Calculated properties

| Compound | Symmetry | System | Method | Result |
|---|---|---|---|---|
| TaNb2Se5 | No. 8 | - | r²SCAN+rVV10 | density 7.74 g/cm³; energy above competing phases 11 meV/atom; cohesive energy 5.42 eV/atom; states at Fermi level 0.03 per eV per atom |
| NiPdCu2 | P4/mmm | - | DFT-PBEsol | volume 11.9 Å³ per atom |
| Mg10NbV5O16 | No. 8 | - | r²SCAN+U | density 4.53 g/cm³; energy above competing phases 73 meV/atom |
| ZnInGeN3 | No. 156 | - | DFT-r2SCAN | volume 13.2 Å³ per atom |
| Ti4Cu9Zn3 | No. 221 | - | DFT-r2SCAN | net moment 0.00 μB per atom |
| Mg3Fe2PdO4(BO3)2 | No. 55 | - | r²SCAN+U | theoretical least direct gap 1.28 eV |
| Ti18TaFeC20 | No. 87 | double counting: fixed, bands: pbesol, kelvin: 600 | PBEsol+DMFT at 600 K with a fixed double counting | magnetic ions' share of the states at the poorer edge of the gap by DMFT, taken as 0 if there is no gap or a wide band sets it 0.00 % |
| Fe3CoCuAl5 | No. 6 | double counting: fixed, bands: r2scan, kelvin: 600 | r²SCAN+DMFT at 600 K with a fixed double counting, paramagnetic | paramagnet's gap by DMFT 0.0 eV; paramagnet's largest lasting local moment along one axis by DMFT 0.64 μB; largest instantaneous local moment along one axis by DMFT 1.74 μB |
| MgFeGa | No. 139 | - | DFT-r2SCAN | volume 17.0 Å³ per atom |
| Hf3Au8In13 | No. 160 | - | DFT-r2SCAN | energy of formation -0.37 eV per atom |
| VSiO3 | R-3 | - | DFT-HSE06 | volume 9.1 Å³ per atom |
| LuCr2Zn4 | No. 139 | - | DFT-r2SCAN | net moment 0.00 μB per atom |